InBAsSb (space group R3m) (at 1 GPa) was studied in DFT (PBEsol), where its a-axis length equals 3.301 Å, its length of lattice vector c equals 25.99 Å, its crystallographic density D_x equals 6.544 g/cm^3 and its mean NN distance equals 2.284 Å. Within DFT (PBE), AuCuSn8 (space group C222) (+1% biaxial strain in the (001) plane) is found to have an a-axis length of 6.713 Å, a unit cell dimension b of 11.82 Å, a length of lattice vector c of 6.479 Å, a crystallographic density D_x of 7.817 g/cm^3, a mean NN distance of 2.829 Å and a distance from gold to the closest atom in its first coordination shell of 2.911 Å. Within DFT (PBEsol), Sr2BiNbO6 (space group Pmm2) (at 8 GPa) is found to have an a-axis length of 4.014 Å, a unit cell dimension b of 7.812 Å, a length of lattice vector c of 4.723 Å, a crystallographic density D_x of 6.425 g/cm^3, a mean NN distance of 2.068 Å and a distance from strontium to the closest atom in its first coordination shell of 2.377 Å. Within DFT (PBEsol), LaYO3 (space group P3m1) is found to have an a-axis length of 3.780 Å, a length of lattice vector c of 17.70 Å, a crystallographic density D_x of 6.274 g/cm^3, a mean NN distance of 2.331 Å, a distance from yttrium to the closest atom in its first coordination shell of 2.214 Å and a maximum first-shell Y–neighbour separation r_max of 2.552 Å. Within DFT (PBE), YGaAl4N6 (space group Cm) (+0.5% biaxial strain in the (001) plane) is found to have an a-axis length of 17.15 Å, a unit cell dimension b of 3.262 Å, a length of lattice vector c of 5.158 Å, a crystallographic density D_x of 4.035 g/cm^3, a mean NN distance of 1.930 Å and a distance from yttrium to the closest atom in its first coordination shell of 2.145 Å. Within DFT (PBE), Al2CS (space group R3m) is found to have an a-axis length of 3.457 Å, a length of lattice vector c of 18.23 Å, a crystallographic density D_x of 2.588 g/cm^3, a mean NN distance of 2.044 Å, a distance from sulfur to the closest atom in its first coordination shell of 2.322 Å and a maximum first-shell S–neighbour separation r_max of 2.619 Å. ZrSnS2Se2 (space group P3m1) was studied in rev-vdW-DF2, where its a-axis length equals 3.727 Å, its length of lattice vector c equals 12.11 Å, its crystallographic density D_x equals 4.926 g/cm^3 and its mean NN distance equals 2.647 Å. Experiment gives unstrained SrHfO3 (orthorhombic perovskite, Pnma) a density of 7.6 g/cm³. Within DFT (PBEsol), SrHfO3 (space group Imma) (-1% uniaxial strain along [100]) is found to have an a-axis length of 5.698 Å, a unit cell dimension b of 8.097 Å, a length of lattice vector c of 5.797 Å, a crystallographic density D_x of 7.800 g/cm^3, a mean NN distance of 2.151 Å and a distance from strontium to the closest atom in its first coordination shell of 2.500 Å. Hf2Zr2TiN5 (space group R-3m) (+0.5% biaxial strain in the (0001) plane) was studied in DFT (PBEsol), where its a-axis length equals 3.176 Å, its length of lattice vector c equals 38.51 Å, its crystallographic density D_x equals 9.737 g/cm^3, its mean NN distance equals 2.223 Å, its distance from nitrogen to the closest atom in its first coordination shell equals 2.186 Å and its maximum first-shell N–neighbour separation r_max equals 2.297 Å. Within DFT (PBEsol), TiSi2O6 (space group C222) is found to have an a-axis length of 5.155 Å, a unit cell dimension b of 9.434 Å, a length of lattice vector c of 5.827 Å, a crystallographic density D_x of 2.344 g/cm^3, a mean NN distance of 1.643 Å and a distance from silicon to the closest atom in its first coordination shell of 1.618 Å. Within DFT (PBEsol), NaTiNI (space group R3m) is found to have an a-axis length of 3.415 Å, a length of lattice vector c of 21.14 Å, a crystallographic density D_x of 4.939 g/cm^3 and a mean NN distance of 2.424 Å. MnZnAl4Te8 (space group C2) (-0.5% biaxial strain in the (001) plane) was studied in DFT (PBEsol), where its a-axis length equals 13.40 Å, its unit cell dimension b equals 5.861 Å, its length of lattice vector c equals 11.82 Å, its crystallographic density D_x equals 4.965 g/cm^3, its mean NN distance equals 2.638 Å and its distance from manganese to the closest atom in its first coordination shell equals 2.669 Å. HfZrTaN3 (space group P3m1) (at 10 GPa) was studied in DFT (PBE), where its a-axis length equals 3.165 Å, its length of lattice vector c equals 15.43 Å, its crystallographic density D_x equals 12.23 g/cm^3, its mean NN distance equals 2.218 Å, its distance from hafnium to the closest atom in its first coordination shell equals 2.216 Å and its maximum first-shell Hf–neighbour separation r_max equals 2.250 Å. Al6InN7 (space group R-3m) (at 6 GPa) was studied in DFT (PBEsol), where its a-axis length equals 2.899 Å, its length of lattice vector c equals 50.11 Å, its crystallographic density D_x equals 5.120 g/cm^3, its mean NN distance equals 2.038 Å and its mean distance between the aluminum site and the 6 closest atoms equals 2.028 Å. Experiment gives unstrained ZrGeO4 (scheelite type, I41/a) a = 4.87, c = 10.57 Å. Within DFT (PBEsol), scheelite-type ZrGeO4 (+2.25% uniaxial strain along [001]) is found to have an a-axis length of 4.844 Å, a length of lattice vector c of 10.77 Å, a crystallographic density D_x of 5.988 g/cm^3, a mean NN distance of 1.839 Å, a distance from oxygen to the closest atom in its first coordination shell of 1.781 Å and a maximum first-shell O–neighbour separation r_max of 1.781 Å. Within DFT (PBEsol), Y2Sc3N5 (space group R-3m) (-2% uniaxial strain along [0001]) is found to have an a-axis length of 3.289 Å, a length of lattice vector c of 39.28 Å, a crystallographic density D_x of 5.180 g/cm^3, a mean NN distance of 2.289 Å, a distance from nitrogen to the closest atom in its first coordination shell of 2.269 Å and a maximum first-shell N–neighbour separation r_max of 2.362 Å. Au3Cd (space group Pm-3m) was studied in DFT (PBE), where its a-axis length equals 4.210 Å, its crystallographic density D_x equals 15.65 g/cm^3, its mean NN distance equals 2.977 Å, its distance from cadmium to the closest atom in its first coordination shell equals 2.977 Å and its maximum first-shell Cd–neighbour separation r_max equals 2.977 Å. AgCuAl2 (space group Pmm2) was studied in r2SCAN meta-GGA, where its a-axis length equals 2.864 Å, its unit cell dimension b equals 4.216 Å, its length of lattice vector c equals 4.920 Å, its crystallographic density D_x equals 6.299 g/cm^3, its mean NN distance equals 2.657 Å and its distance from silver to the closest atom in its first coordination shell equals 2.697 Å. FeCo3Cr2O8 (space group Cm) was studied in PBE+U, where its a-axis length equals 10.41 Å, its unit cell dimension b equals 5.925 Å, its length of lattice vector c equals 5.955 Å and its cell angle beta (conventional cell) equals 124.3 deg. Within DFT (PBE), PbCdSeTe (space group R3m) (at 6 GPa) is found to have an a-axis length of 4.228 Å, a length of lattice vector c of 20.52 Å, a crystallographic density D_x of 8.249 g/cm^3, a mean NN distance of 2.908 Å, a distance from tellurium to the closest atom in its first coordination shell of 2.965 Å and a maximum first-shell Te–neighbour separation r_max of 3.135 Å. CuAl5 (space group P-3m1) (-1.5% uniaxial strain along [0001]) was studied in DFT (PBEsol), where its a-axis length equals 2.822 Å, its length of lattice vector c equals 26.46 Å, its crystallographic density D_x equals 3.611 g/cm^3, its mean NN distance equals 2.694 Å, its distance from aluminum to the closest atom in its first coordination shell equals 2.565 Å and its maximum first-shell Al–neighbour separation r_max equals 2.848 Å. Within DFT (PBEsol), Ge2SiN4 (space group Pm) (+2% biaxial strain in the (001) plane) is found to have an a-axis length of 8.062 Å, a unit cell dimension b of 3.083 Å, a length of lattice vector c of 7.854 Å, a crystallographic density D_x of 4.546 g/cm^3, a mean NN distance of 1.797 Å and a distance from nitrogen to the closest atom in its first coordination shell of 1.739 Å. Within DFT (PBEsol), TiTaMo2 (space group Imm2) (+2% biaxial strain in the (100) plane) is found to have an a-axis length of 3.108 Å, a unit cell dimension b of 4.528 Å, a length of lattice vector c of 9.273 Å, a crystallographic density D_x of 10.71 g/cm^3, a mean NN distance of 2.710 Å and a distance from molybdenum to the closest atom in its first coordination shell of 2.671 Å. Within PBE+D3(BJ), WMo3S4Se4 (space group Cm) (+1.5% uniaxial strain along [001]) is found to have an a-axis length of 25.47 Å, a unit cell dimension b of 3.206 Å, a length of lattice vector c of 5.644 Å, a crystallographic density D_x of 6.748 g/cm^3, a mean NN distance of 2.445 Å and a distance from tungsten to the closest atom in its first coordination shell of 2.403 Å.